First-principles data

MgVO₃ (R-3)
functional: HSE06 hybrid DFT
calculated VBM–CBM gap: 3.09 eV

CsLuCdTe₃ (Cmcm)
functional: r2SCAN meta-GGA
calculated VBM–CBM gap: 1.91 eV

LiHoW₂O₈ (P2/c)
functional: r2SCAN meta-GGA
remark: 4f levels left out
calculated VBM–CBM gap: 4.02 eV

Sr11Cd6Sb12 (C2/m)
functional: HSE06 hybrid DFT
calculated VBM–CBM gap: 0.82 eV